La3PSe2 (space group C2/m), neutral Se-on-P antisite, 36-atom cell, from the pure elements
functional: HSE06
remark: doubtful: it includes the strain energy of another functional's geometry
ΔEf: -0.5 eV

Zn2Rh4Sr3 (space group #12)
functional: PET-OMAD-S (machine-learned potential)
volume per atom: 21 Å³ per atom